Task: estimate the r2SCAN meta-GGA result for Ga on Ge's site next to a vacancy of Ge in diamond-cubic Ge (Fd-3m) (at the measured lattice, charge -3).
Answer: mean Bader charge on 3 Ge atoms at 5.0 Å from the defect centre -0.01 e